Computed values

Within DFT-PBEsol, ordered WS1.75Se0.25 (space group Cm) (remark: doubtful: it includes the strain energy of another functional's geometry) is found to have a ΔE_f of -0.88 eV atom⁻¹.
LaAgTa2O7 (space group I-4m2) (-2% [110] uniaxial strain) was studied in DFT-PBEsol, where its strain averaged over the two transverse directions equals 0.755 %.
TaSi3C2Ge2 (space group P3m1) was studied in RPBE, where its density of states within about 0.2 eV of the Fermi energy equals 0.363 states/eV per atom.
A free-standing 2D crystal of SnBiSbTe4 was studied in DFT-PBE, where its mean 2D Young's modulus equals 73.18 N/m.
La2CoSnO6 (space group Fm-3m) (P = 2.5 GPa) was studied in DFT-HSE06, where its max. atomic spin moment m_s equals 0.868 μ_B.
Within DFT-PBEsol, NbVO5 (space group Cm) (+1.2% equibiaxial strain in (010)) is found to have a calculated energy band gap of 1.78 eV.
Ca2TiMnO6 (space group P4/mmm) was studied in WC (remark: not the ground state), where its net magnetic moment μ equals 0.30 μB per atom.
Within DFT-r2SCAN, La2ScAlO6 (space group P4/mmm) (P = 3 GPa) is found to have a hole eff. mass (directional harmonic avg.) of 0.756 m_e.
Within DFT-PBE, Fe3NiB4 (space group Cm) (+1% uniaxial strain along [100]) is found to have a density of states within about 0.2 eV of the Fermi energy of 0.631 states/eV per atom, a spin polarization ratio near the Fermi energy of -21.13 %, a max. atomic spin moment m_s of 1.115 μ_B, an energy relative to the unstrained structure of 0.656 meV atom⁻¹ and a tension-positive uniaxial stress of 2.577 GPa.
Within DFT-PBEsol, FeSi-type osmium monosilicide (space group P213) (+1% equibiaxial strain in (111)) (remark: without LO-TO splitting) is found to have a maximum zone-center phonon frequency (no LO-TO splitting) of 480 cm⁻¹.
Within PBE0@PBE, HgPtF6 (space group R-3m) is found to have a calculated minimum direct energy gap of 4.326 eV.
Within DFT-PBE, ZrNF (space group P-43m) (remark: doubtful: it includes the strain energy of another functional's geometry) is found to have a relative energy vs. F-43m ordering of -141.2 meV atom⁻¹.
Within DFT (LDA), cesium sodium lanthanum chloride (Cs2NaLaCl6) (space group P4/mmm) (P = 6 GPa) (remark: doubtful) is found to have a hole eff. mass (directional harmonic avg.) of 2.921 m_e.
Within DFT-PBEsol, CuFe (space group P-6m2) is found to have a length of lattice vector a of 2.473 Å, a cell parameter along the c axis of 4.230 Å, a density of 8.848 g/cm³, a mean nearest-neighbour distance of 2.473 Å, a smallest first-neighbour distance of copper of 2.473 Å and a longest Cu bond length in the first coordination shell of 2.552 Å.
Within rigid-ion Morse (force field), Ba3ZrSn2O9 (space group P4/mmm) (remark: without LO-TO splitting) is found to have a maximum zone-center phonon frequency (no LO-TO splitting) of 863 cm⁻¹.
Within GLLB-SC, a free-standing 2D crystal of SbInSe2Te (strained +0.5% along both in-plane axes) is found to have a calculated energy band gap of 0.59 eV.